DFT results

N2ScTi in C2/m, spin-orbit: if heavy by r2SCAN with the coupling to phonons => r2SCAN electronic specific heat coefficient γ, including any spin-orbit correction 3.63 mJ/(mol K²)
NS3Sc4 in Cmmm by r2SCAN => formation energy from the elements -2.07 eV/atom
Ag2HgSnTeS3 in P1, temperature: 600, bands: hse06, carriers: holes, doping: 19 by strained cells' levels (r2SCAN, without spin-orbit coupling) => hole deformation potential 2.6 eV
CaCdO2 in R-3m by HSE06 => mean atomic volume 13.3 Å^3/atom